Calculated properties

hydroxylated (-111) surface of monoclinic HfO2 with 2.3 terminal and 2.3 bridging OH groups per nm², Cl atom (in Cl3MoO; bonded to Mo, and to Hf of the surface; Cl-Mo 2.56 Å, Cl-surface Hf 2.62 Å) of the adsorbed product of the step O-H* + MoOCl4 → O-MoOCl3* + HCl, coverage = 0.76/nm2
functional: r²SCAN on r²SCAN+rVV10 geometries
remark: the product may have lower forms
Bader charge of Cl (ground state): -0.62 e
Bader charge of Cl (with the core hole, counting its charge): 0.04 e
adsorbate's gain of Bader electrons with the core hole (which overstates the charge transfer): 0.29

p(2×2)-O/Ir(111) (0.25 ML, fcc hollow), Cl atom (in AlCl2; bonded to Al, and to Ir of the surface) of reacted AlMeCl2 (split into AlCl2 (on Ir and O) and CH3 (on O)), coverage = 0.98/nm2
functional: r²SCAN on r²SCAN+rVV10 geometries
remark: other products may be lower
Bader charge of Cl (ground state): -0.61 e
Bader charge of Cl (with the core hole, counting its charge): -0.04 e
adsorbate's gain of Bader electrons with the core hole (which overstates the charge transfer): 0.49